Calculated properties

Q: What does r2SCAN give for BaCa2Ge4 [Immm, No. 71]?
A: The CIELAB lightness is 69, the color coordinate a* is -2, the b* value is -5 and the CIELAB chroma is 5.

Task: estimate the r2SCAN result for Ni5Al6 [Immm, No. 71].
Answer: CIELAB lightness 70, color coordinate a* 0.00, b* value -1 and CIELAB chroma 1

Q: What does r2SCAN give for V4WMo5 [P4/mmm]?
A: The CIELAB lightness is 81, the color coordinate a* is -1, the b* value is 2 and the CIELAB chroma is 2.

Q: What does r²SCAN+rVV10 give for Y4Bi2SbSe [P2/m, No. 10]?
A: The CIELAB lightness is 67, the color coordinate a* is 1, the b* value is -1 and the CIELAB chroma is 1.